First-principles data

MgBeZn2O4 (space group P3m1) | MS1 | E_f: -2.00 eV per atom
V5Si (space group R-3m) | PBEsol | E_f: -0.18 eV per atom
Ti2NbRuAl4 (space group Pmmm) | TM (remark: doubtful: it includes the strain energy of another functional's geometry) | E_f: -0.44 eV per atom
HfMoZn4 (space group F-43m) | rMS-RPBEl | E_f: -0.17 eV per atom
CaBiO2I (space group Cmcm) | LDA (remark: doubtful: it includes the strain energy of another functional's geometry) | E_f: -2.15 eV per atom
Sr2As2O2S3 (space group C2/m) | MACE-MPA-0+D3(BJ) (machine-learned potential) | E_f: -1.61 eV per atom
CdGa2Se2Te2 (space group C2) | r2SCAN | E_f: -0.60 eV per atom
In3BN2P2 (space group P-4m2) | BEEF-vdW | E_f: 0.12 eV per atom
VFe2ScN (space group P4/mmm) | PBEsol | E_f: -0.40 eV per atom
Ag2HgSnS2Se2 (space group Fmm2) | HSE06 (remark: doubtful: it includes the strain energy of another functional's geometry) | E_f: -0.32 eV per atom
pyrophyllite dehydroxylate (Al2Si4O11) | optB88-vdW (remark: doubtful: it includes the strain energy of another functional's geometry) | E_f: -3.00 eV per atom
LiLaTe2 (space group R-3m) | RPA@r²SCAN | E_f: -1.52 eV per atom
Mg2NiO3 (space group Immm) | r2SCAN | E_f: -2.38 eV per atom
Rb2ZrClI4Br (space group I4mm) | LDA | E_f: -1.71 eV per atom
La3YSe6 (space group P3m1) | r2SCAN | E_f: -2.21 eV per atom
KZnSb (space group P63/mmc) | MS2 (remark: doubtful: it includes the strain energy of another functional's geometry) | E_f: -0.36 eV per atom
Ba5PbSr2Ta4O18 (space group P-6) | HSE06 | E_f: -2.94 eV per atom
TlGaSe2 (space group Pmn21) | LDA | E_f: -0.33 eV per atom
ordered LaAgSb0.5P0.5 (space group P-6m2) | revTPSS (remark: doubtful: it includes the strain energy of another functional's geometry) | E_f: -0.76 eV per atom
wurtzite AlAs (space group P63mc) | vdW-DF3-opt1 | E_f: -0.50 eV per atom [measured: AlAs (F-43m): formation enthalpy -0.603 eV/atom (298 K)]
Ba3Pd3Zn3Ga2Si (space group Cm) | PET-OMAD-S (machine-learned potential) | E_f: -0.49 eV per atom
CuAgAl2O4 (space group I-4) | MACE-MPA-0 (machine-learned potential) | E_f: -2.00 eV per atom
Ga2SiO5 (space group Cmcm) | r²SCAN+D3(BJ) (remark: doubtful: it includes the strain energy of another functional's geometry) | E_f: -2.35 eV per atom
ZrPt2Ga (space group P63/mmc) | r²SCAN+SOC | E_f: -1.08 eV per atom